First-principles data

[DFT-r2SCAN] amorphous mixed oxide of indium, gallium and zinc in the atomic proportions 5:1:6, Ga atom (with a share of the trapped electrons; neighbours O at 1.91, 1.92 and 2.02 Å; nearest metal Zn at 2.54 Å; 1.55 Å from the defect) at an O vacancy with one H 2.7 Å away (charge -1; as H on metal; the missing O was bonded to 1 In, 1 Ga and 1 Zn; the metals nearest to the vacant site are Ga at 1.6 Å, Zn at 1.7 Å, In at 2.3 Å, Zn at 3.2 Å and Zn at 3.7 Å) (remark: not checked against measurements; a learned potential made the glass; it may ionize in a larger cell; metals trap two of the electrons, and in HSE06 such forms are almost never as stable as charge +1; without the cell's charged background, about 0.2 eV higher per unit of positive charge; with the core hole its sign may differ): initial-state Ga 1s core-level binding energy shift relative to the Ga average in the defect-free film = -0.01 eV, initial-state chemical shift of the Ga 1s XPS binding energy from the same atom's defect-free value = -0.12 eV
[optB88-vdW//rev-vdW-DF2] surface reaction Ru(acac)3(ads) → Ru(acac)2(ads) + acac(ads) on Ru(10-15) at an initial H coverage of 8.9 nm⁻², 1.69 nm² cell, acac: acetylacetonate (remark: the same calculation in rev-vdW-DF2 missed its lab check on clean surfaces' barriers): activation energy (Ea) relative to the adsorbed reactant state = 0.32 eV, apparent activation barrier, referenced to the gas-phase reactant = -3.17 eV, ΔΔE_TS (covered − clean, each vs. gas phase) = 1.71 eV
[optB88-vdW//rev-vdW-DF2] CCH2CHCCCHCHC* dissociation into CH2CHCCCHCHC* and C* on Ir(100) (remark: not checked against measurements): reaction energy at infinite separation of the adsorbed species = -0.24 eV
[r2SCAN+rVV10] wurtzite ZnO with Na on 16.7% of the cation sites and Y on 16.7% of the cation sites, stress-free, one quasi-random Zn32Na8Y8O48 cell: mean Z*⊥(Zn), perpendicular to c = 2.04 e, average Born effective charge of Zn along the c axis = 2.05 e, mean Z*⊥(Na), perpendicular to c = 1.01 e, average Born effective charge of Na along the c axis = 1.06 e, mean Z*⊥(Y), perpendicular to c = 3.42 e, average Born effective charge of Y along the c axis = 3.71 e